* α-cristobalite SiO2(101) with 4.9 NH2 per nm², etch step (*O)3SiF + HCl(g) → (*O)2SiClF + *OH (HCl breaking the Si-O back bond), 1.63 nm² cell: transition-state theory on HSE06-D3(BJ)//r2SCAN+rVV10 with a CCSD(T) cluster correction (remark: r2SCAN+rVV10 missed its lab check on barriers; the surface is metastable, as it has a lower form) log₁₀[r(1 Torr, 25 °C)/s⁻¹] for reaction from the gas phase (r per free site) -21.1, log₁₀[r(1 Torr, 250 °C)/s⁻¹] for reaction from the gas phase (r per free site) -11.1, log₁₀[r(1 Torr, 600 °C)/s⁻¹] for reaction from the gas phase (r per free site) -5.7